DFT (LDA) gives Cu5Mo (Cmmm, No. 65) an electronic density of states near the Fermi level (within about 0.2 eV) of 0.522 states/eV per atom.
DFT-r2SCAN gives BaCuGa3 (I4mm) (+2.4% biaxial strain in the (001) plane) a volume per atom of 21.8 Å3/atom.